Calculated properties

We ran LDA on r2SCAN+rVV10 geometries on a substrate-free HfO2 film 6 cation layers thick, cut parallel to the (001) plane of the antipolar Pbca crystal (hkl in the 10.0 × 5.2 × 5.0 Å cell setting, 5 H2O/52 Å² adsorbed on each face) (remark: not checked against measurements) and found that its energy relative to the bulk monoclinic (P21/c) phase and free H2O at 0 K is -145.2 meV per cation and its energy of the crystal that it was cut from relative to the bulk monoclinic (P21/c) phase is 28.9 meV per cation.

When a vacuum-separated Hf0.5Zr0.5O2 (101) slab containing 5 cation planes and constructed from the tetragonal structure (space group P42/nmc) (hkl relative to a 3.6 Å × 3.6 Å × 5.2 Å cell, alternating Hf and Zr cation planes, each surface covered with 6 H2O per 45 Å² cell) is calculated with PBEsol on r2SCAN+rVV10 geometries (remark: not checked against measurements), the energy relative to the bulk monoclinic (P21/c) phase and free H2O at 0 K is -150.4 meV per cation and the energy of the crystal that it was cut from relative to the bulk monoclinic (P21/c) phase is 106.6 meV per cation.

We ran r2SCAN+rVV10 on a substrate-free ZrO2 film 8 cation layers thick, cut parallel to the (011) plane of the antipolar Pbca crystal (hkl in the 10.1 × 5.3 × 5.1 Å cell setting, 3 H2O/74 Å² adsorbed on each face) (remark: not checked against measurements) and found that its energy relative to the bulk monoclinic (P21/c) phase and free H2O at 0 K is 212.7 meV per cation and its energy of the crystal that it was cut from relative to the bulk monoclinic (P21/c) phase is 21.0 meV per cation.